DFT results

- TiO2 (anatase, 8 f.u.) with La on 2 of the Ti sites and 2 Li in interstitial positions, lowest-energy config. found, stress = 0, SG P-1, ideal anatase axes, a ≤ b: PBEsol on r2SCAN+rVV10 geometries (remark: not checked against measurements; the anatase cell is partly reconstructed) mean Born effective charge of La along a 4.30 e, mean Born effective charge of La along b 4.38 e, mean Born effective charge of La along c 4.39 e, mean Born effective charge of Ti along a 6.46 e, mean Born effective charge of Ti along b 5.74 e, mean Born effective charge of Ti along c 5.33 e
- ordered Ga0.125Al0.875N (#8), yttrium dopant on an aluminum site, ordered-alloy cell, site 2a, N coordination number 4, mean interatomic distance to these N atoms 1.90 Å: r²SCAN Bader charge of the Y atom (defect charge 0) 1.97 e